Computed values

Bi impurity at a Σ19 [1-10](331) symmetric tilt GB in fcc Cu, most stable site, one solute atom per 1.11 nm² | r2SCAN | d_min(Bi-Cu) at the Bi solute 2.51 Å | Bader charge on the Bi solute atom 0.22 e | Voronoi volume of the Bi solute 15.3 Å3